compound & symmetry & system & theory & result \\
\hline
Si-XII & - & +2% biaxial strain parallel to (0001) & r²SCAN & strain energy 8.982 meV/atom; mean in-plane stress (negative in compression) 3.938 GPa \\
rhombohedral KScSTe & R3m, no. 160 & uniaxial strain ∥ [11$\bar{2}$0]: +1.5%, transverse dimensions constant & MACE-MPA-0+D3(BJ) (machine-learned potential) & strain energy 1.425 meV/atom; uniaxial stress σ (positive in tension) 1.127 GPa \\